When Cu2SnSiP4 (C2) is calculated with r²SCAN (remark: doubtful: the average over energy may be far from the value at the Fermi level itself, and can even change the other way), the density of states within about 0.4 eV of the Fermi level is 0.433 states/eV per atom.
When C$_{10}$H$_{6}$Br$_{2}$AgI$_{4}$N$_{2}$ (P$\bar{1}$, triclinic) (at 2 GPa) is calculated with r²SCAN+D3(BJ) (remark: doubtful: the average over energy may be far from the value at the Fermi level itself, and can even change the other way), the density of states within about 0.4 eV of the Fermi level is 0.116 states/eV per atom.
We ran r²SCAN on Re3Pt12Cu (P4/mmm) (+1.5% shear strain between [001] and [100]) and found that its density of states within about 0.4 eV of the Fermi level is 1.103 states/eV per atom, its energy relative to the unstrained cell is 1.313 meV/atom and its shear stress is 1.890 GPa.
We ran r²SCAN on Ni2In-type Mn2Sn (P63/mmc) (spins alternating (11-20) planes) and found that its density of states within about 0.4 eV of the Fermi level is 0.525 states/eV per atom, its largest spin moment on one atom is 3.891 μB and its energy relative to the ferromagnetic start is -44.88 meV per Mn atom.
We ran r²SCAN+D3(BJ) on strontium titanium ruthenium oxide (Sr$_{2}$TiRuO$_{6}$) (I4/mmm, tetragonal) and found that its density of states within about 0.4 eV of the Fermi level is 0.215 states/eV per atom, its spin polarisation near the Fermi level is -97.78 % and its largest spin moment on one atom is 1.248 μB.
We ran r²SCAN+SOC on Zr4MoGa3 (I4/mcm) (at 8 GPa) and found that its density of states within about 0.4 eV of the Fermi level is 0.827 states/eV per atom.
When MgLaYAl intermetallic (F$\bar{4}$3m, cubic) is calculated with PBEsol, the density of states within about 0.4 eV of the Fermi level is 0.735 states/eV per atom.
We ran r²SCAN+SOC on ZrTiMo2Si2 (Pmn21) (on the lattice of HfZrMo2Si2) and found that its density of states within about 0.4 eV of the Fermi level is 0.484 states/eV per atom.
We ran r²SCAN on Sc$_{3}$SiSe$_{2}$ (C2/c, monoclinic) and found that its density of states within about 0.4 eV of the Fermi level is 0.333 states/eV per atom.
We ran PBEsol on Ti4RuNiAl6 (Imm2) and found that its density of states within about 0.4 eV of the Fermi level is 0.689 states/eV per atom.
We ran PBEsol on SbGaN2 (P-3m1) (on the lattice of AlGaN2) and found that its density of states within about 0.4 eV of the Fermi level is 0.151 states/eV per atom, its shear modulus (Hill average) is 131.4 GPa, its Young's modulus (Hill average) is 366.6 GPa, its elastic constant C11 is 736.8 GPa, its elastic constant C12 is 452.2 GPa and its elastic constant C13 is 531.6 GPa.
When trigonal V$_2$Pt$_2$Se$_5$Te$_3$ (No. 156) is calculated with rMS-RPBEl, the density of states within about 0.4 eV of the Fermi level is 0.465 states/eV per atom, the spin polarisation near the Fermi level is 59.32 % and the largest spin moment on one atom is 1.713 μB.
We ran r²SCAN-L on Sc$_{2}$Hf$_{2}$Pd$_{9}$Pt$_{3}$ intermetallic (Cm, monoclinic) and found that its density of states within about 0.4 eV of the Fermi level is 0.475 states/eV per atom.
We ran PBEsol on La$_{2}$AsSe (C2/c, monoclinic) and found that its density of states within about 0.4 eV of the Fermi level is 0.422 states/eV per atom and its energy relative to the Pmmn order is -4.142 meV/atom.
We ran rMGGAC on niobium molybdenum selenide (NbMoSe$_{5}$) (P2$_{1}$/m, monoclinic) (on the lattice of NbCrSe5) and found that its density of states within about 0.4 eV of the Fermi level is 0.228 states/eV per atom.
When IrGa$_{4}$Al intermetallic (I4/mcm, tetragonal) (-3.6% biaxial strain in the (001) plane) is calculated with WC (remark: doubtful: the result may owe much to the strain of another method's geometry), the density of states within about 0.4 eV of the Fermi level is 0.372 states/eV per atom.
When Ge3Bi2Te6 (R3m) (+1.5% uniaxial strain along [11-20]) is calculated with HSE12, the density of states within about 0.4 eV of the Fermi level is 0.139 states/eV per atom.
We ran r²SCAN on Nb$_{10}$Mo intermetallic (C2/m, monoclinic) (at 2 GPa) and found that its density of states within about 0.4 eV of the Fermi level is 1.240 states/eV per atom.
When Sn2CdS3 (Cmmm) (Amm2 order) is calculated with PBEsol, the density of states within about 0.4 eV of the Fermi level is 0.152 states/eV per atom and the energy relative to the I4/mmm order is 6.150 meV/atom.
When Hf$_{2}$RuAl$_{3}$ intermetallic (P6$_{3}$/mmc, hexagonal) is calculated with WC, the density of states within about 0.4 eV of the Fermi level is 0.752 states/eV per atom.
When Ga$_{6}$P$_{2}$NSb$_{3}$ (P3m1, trigonal) is calculated with r²SCAN, the density of states within about 0.4 eV of the Fermi level is 0.129 states/eV per atom.
We ran LDA on Ti2FePt9 (P4/mmm) (remark: not the ground state) and found that its density of states within about 0.4 eV of the Fermi level is 0.774 states/eV per atom, its spin polarisation near the Fermi level is -31.34 % and its largest spin moment on one atom is 3.228 μB.
We ran PBEsol+SOC on W (I4/mmm) and found that its density of states within about 0.4 eV of the Fermi level is 0.758 states/eV per atom.
When calcium europium aluminum germanide (CaEu$_{2}$Al$_{6}$Ge$_{6}$) (P$\bar{3}$1m, trigonal) (-4.5% biaxial strain in the (0001) plane, other dimensions held) is calculated with r²SCAN, the density of states within about 0.4 eV of the Fermi level is 0.777 states/eV per atom, the spin polarisation near the Fermi level is 89.12 % and the largest spin moment on one atom is 6.468 μB.
We ran AM05+SOC on CeLi$_{2}$In intermetallic (Fm$\bar{3}$m, cubic) and found that its density of states within about 0.4 eV of the Fermi level is 2.179 states/eV per atom, its largest spin moment on one atom is 0.775 μB and its largest orbital moment on one atom, in size is 1.063 μB.
When francium chromium fluoride (FrCrF$_{6}$) (R$\bar{3}$m, rhombohedral) (spins ferromagnetic) is calculated with r²SCAN (remark: doubtful: the average over energy may be far from the value at the Fermi level itself, and can even change the other way), the density of states within about 0.4 eV of the Fermi level is 0.519 states/eV per atom.
When Cu6SnO8 (Fm-3m) (at 6 GPa) is calculated with revTPSS, the density of states within about 0.4 eV of the Fermi level is 0.419 states/eV per atom.
When LaSc$_{3}$Co$_{4}$Ge$_{2}$Si$_{2}$ (I4mm, tetragonal) (-1% biaxial strain in the (001) plane) is calculated with PBEsol, the density of states within about 0.4 eV of the Fermi level is 0.829 states/eV per atom, the energy relative to the unstrained cell is 1.158 meV/atom and the mean in-plane stress, positive in tension is -1.190 GPa.
We ran rev-vdW-DF2 on Cs$_{2}$MoI$_{3}$Br$_{3}$ (P$\bar{3}$m1, trigonal) (+2% biaxial strain in the (0001) plane) and found that its density of states within about 0.4 eV of the Fermi level is 0.451 states/eV per atom, its spin polarisation near the Fermi level is 89.94 % and its largest spin moment on one atom is 1.782 μB.
We ran SCAN on TaRh intermetallic (Pmma, orthorhombic) and found that its density of states within about 0.4 eV of the Fermi level is 0.760 states/eV per atom.
We ran r²SCAN on technetium palladium oxide (TcPdO$_{4}$) (P2$_{1}$/c, monoclinic) (+3% biaxial strain in the (001) plane, other dimensions held) and found that its density of states within about 0.4 eV of the Fermi level is 0.546 states/eV per atom and its mean in-plane stress, positive in tension is 9.578 GPa.
When Pt$_{5}$Cu$_{2}$Al$_{7}$ intermetallic (Cmmm, orthorhombic) (-0.8% biaxial strain in the (001) plane) is calculated with PBEsol, the density of states within about 0.4 eV of the Fermi level is 0.242 states/eV per atom and the mean in-plane stress, positive in tension is -1.533 GPa.